Simulation summary

formula; symmetry; system; method; average outward relaxation of the first-neighbor shell around the defect [Å]; maximum displacement of a host atom from its unrelaxed position [Å]
monoclinic O5SbTa; C2/m, #12; neutral Ta_Sb defect, simulation box of 28 atoms; PBE; 0.001; 0.058
Sc2O2Se; I4/mmm; neutral Sc vacancy, 45-atom cell; PBE; 0.131; 0.218
orthorhombic ordered Zr0.25Ti0.75Si2; Amm2, #38; neutral V_Si defect (next to 6 Si, 4 Ti and 2 Zr), simulation box of 36 atoms; r²SCAN; -0.031; 0.215
tetragonal BaHfO2S; P4mm, #99; neutral V_Hf defect, simulation box of 30 atoms; PBEsol; 0.338; 0.370
rhombohedral FeO3Sb; R3c, #161; neutral V_Sb defect, simulation box of 30 atoms; PBEsol; 0.314; 0.586
tetragonal Ge3Pb; P-4m2, #115; neutral V_Ge defect (next to 2 Ge and 2 Pb), simulation box of 32 atoms; PBE; -0.395; 0.620
monoclinic yttrium niobate; P2_1, #4; neutral V_Nb defect, simulation box of 24 atoms; PBEsol; 0.412; 1.464
Cd2SSe; P3m1; neutral Se vacancy, 36-atom cell; PBE; -0.265; 0.662